DFT results

## wurtzite beryllium monoxide, Be vacancy defect (Vac_Be), ground-state configuration in each charge state
HSE06 results
remark: not checked against measurements
lowest principal value of the elastic dipole (positive if it expands the crystal) (charge -1, Fermi level at the valence band top): -3.4 eV
middle principal value of the elastic dipole (positive if it expands the crystal) (charge -1, Fermi level at the valence band top): 9.2 eV
highest principal value of the elastic dipole (positive if it expands the crystal) (charge -1, Fermi level at the valence band top): 9.2 eV

## surface reaction NH3* + F* ⟶ NH2* + HF* on the Rh(211) slab
harmonic transition-state theory on RPBE//rev-vdW-DF2 results
log10 of the backward rate constant in s⁻¹ (300 °C, per site at unit coverages): 8.7

## the second transition state in the aqueous cleavage of the Hf-N bond of Hf(OH)3-NHHf(OH)3 (a cluster model of the oxidised surface of a nitride of Hf) by HF2⁻, 3 further explicit waters, etchant at 1 mol/L, a path on which the metal first binds the new group; at this point: Hf-N breaks
B3LYP-D4/C-PCM results
Hf-N distance (bond to the leaving group): 3.315 Å
magnitude of the imaginary frequency: 46 cm-1

## Si3N4 on polar Al0.25Ga0.75N surfaces, N atom (bonded to 3 Si at 1.74 to 1.82 Å; 1.8 Å from the defect's centre; 1.8 Å into the amorphous Si3N4 from the interface at the N face (000-1) of Al0.25Ga0.75N) at a Si dangling bond (backed by three N) (charge 0; spin moment 1 μB; 1.0 Å into the amorphous Si3N4 from the interface at the N face (000-1) of Al0.25Ga0.75N) in a stack
PBEsol ΔSCF on HSE06 geometries results
remark: atoms' shifts narrowly missed their lab check; one small model of the interface; the mean of any spin-split line
core-level N 1s binding-energy shift (relative to the same atom without the defect): -0.07 eV

## the gas-phase dissociative electron attachment e⁻ + PhCHO → Ph⁻ + HCO, parent molecule: benzaldehyde
ωB97M-V//ωB97X-D3(BJ) results
remark: not checked against measurements
thermochemical threshold energy at 0 K: 3.10 eV

## substitutional Mg at the Ni site 3.8 Å below the Si-terminated NiSi2(111) surface
rev-vdW-DF2 results
remark: this method missed its lab check on pure metals; metastable, as a structure with a displaced host atom lies lower
substitution energy (Mg taken from solid Mg, Ni returned to ferromagnetic solid Ni): 3.70 eV

## bixbyite Y2O3 exposing an adsorbate-free (111) plane, Cl atom (in ClMoO2; bonded to Mo, and to Y of the surface) of reacted MoO2Cl2 (split into ClMoO2 (on O and Y) and Cl (on Y)), adsorbed at an areal density of 0.52/nm²
HSE06 ΔSCF on r²SCAN+rVV10 geometries results
remark: not checked against measurements; other products may be lower
core-level Cl 2p3/2 binding-energy shift (relative to Cl bonded to Mo in gaseous MoO2Cl2): -3.18 eV

## Si(111), with one H on each top Si atom, after adsorbing 6.9 H per nm², reaction 1/2 H2(g) → H(surface), 1.15 nm² cell
RPBE//r²SCAN+rVV10 results
remark: r2SCAN+rVV10 missed its lab check on metals; a rebuilt layer, which a real surface needn't reach
mean reaction energy (from zero up to this coverage): 0.21 eV
mean reaction energy (from 5.2 per nm² up to this coverage): 0.35 eV

## water-induced splitting of the Si–N linkage of Si(NH2)3-N(SiH3)2 (a molecular model of silicon nitride) in aqueous media, in neat water with 3 additional explicit waters, associative route
r²SCAN-D4/SMD//B3LYP-D4 results
remark: this method missed its lab check
Gibbs energy of the reactant complex relative to the separated reactants (25 °C): 6.6 kJ/mol
Gibbs energy of the first transition state relative to the separated reactants (Si-O forms, 25 °C): 71.5 kJ/mol
Gibbs energy of the first intermediate relative to the separated reactants (adduct, 25 °C): -7.6 kJ/mol
Gibbs energy of the second intermediate relative to the separated reactants (adduct, 25 °C): 42.2 kJ/mol
Gibbs energy of the third transition state relative to the separated reactants (Si-N breaks, 25 °C): 50.6 kJ/mol
Gibbs energy of the product complex relative to the separated reactants (25 °C): -58.1 kJ/mol

## titanium (Ti) (P63/mmc), H_i diffusion, at the highest-energy saddle point for 3D diffusion, H coordinated by 3 Ti
r²SCAN results
Bader charge of H: -0.87 e
Bader volume of H: 6.3 Å³

## unsupported slab model of β-Ga2O3(-201) built from 6 cation layers of the C2/m crystal, indexed using lattice parameters 12.2, 3.0 and 5.8 Å, applied biaxial strain of +2%, nothing adsorbed
one-shot HSE06 on r²SCAN+rVV10 orbitals and geometries results
remark: this method missed its lab check; the k-mesh can miss a band edge
ionisation energy (from the bulk band edge, mean of both faces): 8.96 eV

## amorphous oxide with a metal composition of In:Ga:Zn = 1:3:2, metal with a share of the trapped electrons at an O vacancy holding one H (charge -1; with two electrons trapped on metals)
HSE06 on r²SCAN geometries results
remark: such values missed their lab check; a learned potential made the glass; most sites may ionize in a larger cell; some sites include a lasting rearrangement of the glass; most sites are probably less stable than at charge +1
size of the quadrupole coupling C_Q of ⁶⁷Zn (mean over 5 sites where that is Zn): 24.4 MHz
size of the quadrupole coupling C_Q of ⁶⁷Zn (lowest of 5 sites where that is Zn): 13.1 MHz
size of the quadrupole coupling C_Q of ⁶⁷Zn (highest of 5 sites where that is Zn): 45.9 MHz
scatter (1σ) of the size of the quadrupole coupling C_Q of ⁶⁷Zn (over 5 sites where that is Zn): 13.3 MHz